cubic Pd6Ag2B (palladium silver boride) in Fm-3m, (111) facet, film thickness 4.6 Å / HSE12s (remark: doubtful) / workfunction: 4.86 eV
tetragonal GdNi4As2 (gadolinium nickel arsenide) in P4_2/mnm, (100) facet, film thickness 7.2 Å / PBEsol+SOC / workfunction: 4.66 eV